{"compound": "low-density a-InGaZnO4 (ρ = 5.53 g/cm³)", "system": "O atom (bonded to 1 In, 1 Ga and 2 Zn at 1.89 to 2.17 Å), quenched, defect-free, sample ID 3", "method": "DFT (r2SCAN)", "remark": "such values missed their lab check; a learned potential made the glass", "¹⁷O quadrupole coupling constant (C_Q) [MHz]": 2.53, "electric-field-gradient (EFG) asymmetry η": 0.66}